interstitial F in a stack of amorphous HfO2 sandwiched between TiN(001) electrodes, 1.7 Å from the outermost atomic plane of the electrode at interface 1, 8.6×10¹³ cm⁻² by LAK (remark: one site in one model; includes a wider rearrangement of the stack; not checked against measurements) => formation energy with EF at the electrode Fermi level, relative to F2 molecules -4.57 eV